Computed values

Formula; Space group; Case; measured; Functional; Remark; Result
hcp Pd; -; (10-10) surface, 18.8 Å film; Pd (fcc, Fm-3m): work function 4.97 eV (photoelectric); r²SCAN; -; workfunction 5.18 eV
EuMg2Bi2; P-3m1; (0001) surface, 15.3 Å film; -; PET-OMat-S (machine-learned potential); -; surface energy 0.45 J/m2
r-BN; -; two-dimensional (2D) nanosheet, 2 layers; -; rev-vdW-DF2; doubtful; ionisation energy 6.04 eV
ZrTiNbN3; Imm2; (010) surface, 4.4 Å film; -; rev-vdW-DF2; -; workfunction 2.99 eV